{"compound": "AgCd2GaO4", "space_group": "I-42m, no. 121", "method": "r2SCAN", "color coordinate L*": 44, "CIELAB a*": 0.00, "b* coordinate in CIELAB colour space": 2, "C*": 2}
{"compound": "HfTcRhSn", "space_group": "F-43m, no. 216", "method": "HSE06", "calculated E_g [eV]": 0.27}
{"compound": "Mg2InSn2", "space_group": "P4/mbm", "method": "r2SCAN", "number of electrons in occupied 5p states per Sn atom": 3.3, "mean energy of the filled tin 5p states measured from the Fermi level [eV]": -2.77}
{"compound": "Ti4NbNi", "space_group": "P4/mmm", "method": "r2SCAN", "plasma frequency ω_p [eV]": 3.65, "Fermi velocity v_F (rms) [×10⁵ m/s]": 2.75, "ρ_0 × λ [×10⁻¹⁶ Ω m²]": 11.4, "minimum unscreened plasma frequency [eV]": 2.64, "maximum Drude plasma frequency [eV]": 4.06, "resistivity × MFP along the best axis [×10⁻¹⁶ Ω m²]": 9.12}
{"compound": "Sc3SiTe2", "space_group": "C2/m, no. 12", "method": "r2SCAN", "elastic stiffness constant C46 [GPa]": 14.0}
{"compound": "Np2SnCl8", "space_group": "C2/m, no. 12", "method": "r²SCAN+rVV10", "mean Bader effective charge Q_B of Np [e]": 2.09, "mean Bader effective charge Q_B of Sn [e]": 1.36, "mean Bader effective charge Q_B of Cl [e]": -0.69}
{"compound": "NaPdIO6", "space_group": "P-31c, no. 163", "method": "r²SCAN shifted to the HSE06 gap", "RI at 589 nm (polarization ⊥ c)": 2.39, "n_c(589 nm)": 2.00}
{"compound": "C11H15NO4", "space_group": "P21", "method": "r²SCAN+rVV10 shifted to the HSE06 gap", "refractive index for 589 nm light polarised parallel to the b-axis": 1.65, "589 nm refractive index along an indicatrix axis inclined at 49° to a": 1.70, "RI at 589 nm (40° from the c axis)": 1.80}
{"compound": "Sc3InN2", "space_group": "P63/mmc, no. 194", "method": "r2SCAN", "wavelength of the dip in R(λ) [nm]": 420, "dip reflectance [%]": 27}
{"compound": "La6As2TeS3", "space_group": "C2/m, no. 12", "method": "r²SCAN+rVV10", "real relative permittivity (n² − k²) at 633 nm": 3.1, "absorptive part ε_2 of the complex permittivity for 633 nm light": 1.6}
{"compound": "Mg3RuRh2In3", "space_group": "P-62m, no. 189", "method": "r2SCAN", "number of electrons in occupied 4d states per Ru atom": 7.7, "mean energy of the filled ruthenium 4d states measured from the Fermi level [eV]": -1.64, "number of electrons in occupied 4d states per Rh atom": 8.7, "mean energy of the filled rhodium 4d states measured from the Fermi level [eV]": -1.95, "number of electrons in occupied 5s states per In atom": 1.3, "mean energy of the filled indium 5s states measured from the Fermi level [eV]": -6.03}
{"compound": "Y4SnTe3", "space_group": "I4/mmm, no. 139", "method": "r²SCAN+rVV10", "atomic volume [Å³/atom]": 29.3}
{"compound": "Mn5Ga2Si", "space_group": "I4/mmm, no. 139", "method": "r²SCAN + SOC", "magnetic anisotropy constant K [MJ/m³]": 1.73, "E_MCA [meV per magnetic atom]": 0.22, "anisotropy field B_a [T]": 5.7, "magnetic hardness parameter": 1.93, "theoretical maximum energy product [kJ/m³]": 116, "spin-only magnetisation [T]": 0.76}
{"compound": "ScTiRh", "space_group": "P4/nmm, no. 129", "method": "r2SCAN", "distance between the nearest titanium and rhodium atoms [Å]": 2.67, "distance between the nearest scandium and rhodium atoms [Å]": 2.79}
{"compound": "K2IrCl5·H2O", "space_group": "Pnma", "method": "r2SCAN", "number of electrons in occupied 3p states per K atom": 6.0, "occupied K 3p band centre relative to the VBM [eV]": -12.77, "number of electrons in occupied 5d states per Ir atom": 7.4, "occupied Ir 5d band centre relative to the VBM [eV]": -2.02, "number of electrons in occupied 2p states per O atom": 4.9, "occupied O 2p band centre relative to the VBM [eV]": -6.63}
{"compound": "Sc2Mg2CuAuZn2", "space_group": "P-4m2", "method": "r2SCAN", "hyperbolic window width [eV]": 0.00, "average interband ε₂ between 800 and 2500 nm": 35}
{"compound": "LiYRuH6", "space_group": "F-43m, no. 216", "method": "r2SCAN", "ΔE(VB1–VB2) [eV]": 0.00}
{"compound": "Cs5Au4I", "space_group": "P4/mmm, no. 123", "method": "r2SCAN", "calculated E_g [eV]": 1.64}
{"compound": "CsHgAsCl6", "space_group": "P312, no. 149", "method": "r²SCAN+rVV10", "electron band mass [m₀]": 1.40}
{"compound": "AgTeO4", "space_group": "P21/c, no. 14", "method": "r²SCAN shifted to the HSE06 gap", "calculated energy difference ΔE (absorption onset minus band gap) [eV]": 0.36, "energy at which direct absorption first reaches 10 per micrometre [eV]": 2.02, "optical absorption coefficient for vertical transitions at a wavelength of 589 nm [per μm]": 83, "ideal solar cell efficiency for a 0.5 μm thick absorber with direct absorption only [%]": 20.9}
{"compound": "silver(I) sulfide (Ag2S)", "space_group": "P212121, no. 19", "method": "r2SCAN", "absorptance averaged over the solar spectrum in the opaque limit [%]": 67, "T_vis of a 10 nm film [%]": 44, "hyperbolic window width [eV]": 0.00, "average interband ε₂ between 800 and 2500 nm": 3.3}
{"compound": "AgInTeS", "space_group": "Cc", "method": "HSE06", "calculated E_g [eV]": 1.15}
{"compound": "Ba3Ag2Zn2Sb4", "space_group": "P-3m1", "method": "r²SCAN+rVV10", "volume-normalized absorption cross section of a small nanosphere in water (400–700 nm) [μm²/μm³]": 12, "volume-normalized absorption cross section of a small nanosphere in water (700–1350 nm) [μm²/μm³]": 0.76}
{"compound": "RbPdPaS3", "space_group": "Cmcm, no. 63", "method": "r²SCAN+rVV10", "mean Rb Bader volume [Å^3]": 26.2, "mean Pd Bader volume [Å^3]": 19.1, "mean Pa Bader volume [Å^3]": 18.7, "mean S Bader volume [Å^3]": 27.2}